Simulation summary

clean Si(001)-(2×1) with a subsurface C atom under the reaction site, reaction SiH2Cl2(g) → SiHCl2* + H* (dissociative adsorption) at the two atoms of one dimer (bare Si and bare Si), slab model with a 2.36 nm² lateral cell by r2SCAN+rVV10 -> interatomic distance of the newly created Si-Si bond in the reaction product 2.34 angstrom, d(H-Si) of the new bond, product 1.49 angstrom
the aqueous conversion of [Ti(PO4)(OH)3(H2O)]²⁻ (distorted octahedral, singlet, ligand bound by 2 phosphoryl O) to [Ti(PO4)(OH)3]²⁻ (trigonal bipyramidal, singlet, ligand bound by 2 phosphoryl O), balanced by liquid water; ligand, in any protonation state: phosphate by r2SCAN-D4/SMD//B3LYP-D4 with no outer waters (remark: not checked against measurements) -> change in standard Gibbs free energy at 25 °C 2.0 kJ mol⁻¹